Computed values

Fe, (0001) film, about 10 Å thick, with Cu for the outermost Fe; DFT (r2SCAN) (remark: doubtful); electron work function: 5.05 eV
zinc-blende GaN [F-43m], (110) surface, 9.5 Å film; DFT (LDA); ionization potential (IP): 6.06 eV [observed: GaN (P63mc): ionisation energy = 7.5 eV (p-type; sum of electron affinity and band gap)]
CdMoO6Te [P-42_1m], 2D form, 1-layer slab; TPSS; average electron effective mass: 1.09 m0
ordered Hf0.25Zr0.75O2 [Pmm2]; DFT (PBE); a: 3.615 Å; lattice parameter b: 7.227 Å; c-axis lattice parameter: 5.268 Å
NiPtSi2, slab cut parallel to the (010) plane, thickness ≈ 12 Å, indices referred to the ordered cell, Co substituted for the outermost Pt; DFT (PBE); electron work function: 4.62 eV
Hg2ZnTe3 [C2]; DFT (PBEsol); a: 7.441 Å; lattice parameter b: 4.573 Å; c-axis lattice parameter: 10.04 Å
theta-Al2O3 [C2/m], (100) surface, 11.5 Å film; PBE+D3; electron affinity (EA): 2.55 eV [observed: Al2O3 (amorphous): electron affinity = 3 eV]
copper indium ditelluride [I-42d], (110)-oriented surface, t_film = 8.7 Å; DFT (LDA); γ_surf: 0.46 J/m2
TlSe-type InTe2Tl, (101)-oriented surface, t_film = 8.1 Å; optB88-vdW (remark: doubtful: it includes the strain energy of another functional's geometry); γ_surf: 0.06 J/m2
1T-SSeSn, arsenic dopant on a selenium site (As_Se), doped with 16.7% arsenic; rev-vdW-DF2 (remark: doubtful: the moment doesn't fit the electron count, so bands are partly filled on this k-mesh); total spin moment m_s of the cell: 0.743 Bohr magnetons; maximum site-projected spin moment: 0.128 Bohr magnetons
CdPbTi2 [Pmmm], indium dopant on a cadmium site (In_Cd), sublattice concentration 1/8; WC (remark: doubtful: it includes the strain energy of another functional's geometry); substitutional energy: -0.20 eV
MoSeTe, 2D form; DFT (r2SCAN); electron work function: 4.86 eV
ordered Sc0.5Ga0.5N [C2/m]; DFT (PBE); low-frequency dielectric constant: 132.0
CaFeMnP2 [I-4m2], (100)-oriented surface, t_film = 5.7 Å; DFT (PBEsol) (remark: doubtful); mean distance to the closest neighbouring atom: 2.334 Å; film thickness measured between the outermost atomic centers: 4.189 Å; minimum atomic pair distance r_min: 2.143 Å
mercuric telluride [F-43m]; DFT (r2SCAN); longitudinal acoustic velocity (polycrystalline average): 2.752 km/s; polycrystalline shear wave velocity: 1.328 km/s; Debye temperature from elastic wave velocities: 135.2 K [observed: longitudinal speed of sound = 2.76 km/s (298 K), Debye temperature = 147.5 K (calorimetric, limit T to 0 K)]
cesium monoxide [R-3m], (11-20)-oriented surface, t_film = 12.8 Å; DFT (r2SCAN); electron affinity (EA): 1.13 eV [observed: Cs2O (R-3m): electron affinity = 0.6 eV]
KNbS2 [P63/mmc], (11-20) surface, 8.5 Å film; DFT (PBE) (remark: doubtful: it includes the strain energy of another functional's geometry); γ_surf: 1.01 J/m2
ordered Mg0.5Zn0.5O [P3m1], (11-20)-oriented surface, t_film = 4.9 Å; DFT (r2SCAN); ionization potential (IP): 5.78 eV
Pb4SO3, sheet; HSE06@PBE; ionization potential (IP): 5.06 eV
Ba2ZrTiO6 [Fm-3m], neutral O vacancy (site 2 of 3), 30-atom cell; DFT (PBEsol) (remark: doubtful); total spin moment m_s of the cell: 0.083 Bohr magnetons
LuAl3 [P63/mmc]; r²SCAN+rVV10 (remark: doubtful: it includes the strain energy of another functional's geometry); formation energy from the elements: -0.43 eV/atom
Al3As7Ga4 [Cm], neutral vacancy on the arsenic sublattice (V_As) (site 4 of 7), 28-atom supercell, elemental reference states; PBE+D3(BJ) (remark: doubtful: it includes the strain energy of another functional's geometry); E_f: 2.92 eV
ordered Ge0.5Si2.5N4 [I-4], neutral vacancy on the silicon sublattice (V_Si) (site 2 of 2), periodic cell with 28 atoms; DFT (r2SCAN); total spin moment m_s of the cell: 4 Bohr magnetons; maximum site-projected spin moment: 0.501 Bohr magnetons
AgBiO2 [R-3m]; revPBE+D3(BJ); average volume per atom: 18.4 Å3/atom